DFT results

| crystal | system | functional | remark | interlayer separation Δz between cation planes 7 and 8 (plane 1 at the positive polar surface) [angstrom] |
|---|---|---|---|---|
| a free-standing (011) film of 8 cation layers cut from polar orthorhombic (Pca21) ZrO2 | polar axis c, with 1 × (O replaced by N on the positive face and O replaced by F on the negative face) per 38 Å² cell | r2SCAN+rVV10 | not checked against measurements | 1.618 |
| polar o-phase (Pca21) HfO2 (011) film with 8 layers of metal ions and vacuum on both sides | polar axis along c, 1×2 cell, OH⁻ added to the positive face and H⁺ to the negative face, 3 of each per 74 Å² cell | r2SCAN+rVV10 | not checked against measurements; it may have no barrier to the lower form; only metastable | 1.666 |
| polar o-phase (Pca21) Hf0.5Zr0.5O2 (011) film with 8 layers of metal ions and vacuum on both sides | polar axis [001], Hf planes alternating with Zr planes, adsorbed Cl⁻ (positive face) and H⁺ (negative face), each at a coverage of 1 per 37 Å² | r2SCAN+rVV10 | not checked against measurements | 1.610 |